Calculated properties

Within r2SCAN meta-GGA, YFe11Ge (space group P4/nmm) is found to have a largest atomic magnetic moment of 2.86 Bohr magnetons, a μ_0M of 1.92 T, an unsigned degree of spin polarisation at E_F of 54 % and a FM stabilisation energy against the most favourable competing order of 94 meV per magnetic atom.
Li3DyAs2 (space group P-3m1) was studied in r2SCAN meta-GGA, where its mean atomic volume equals 17.4 A^3/atom.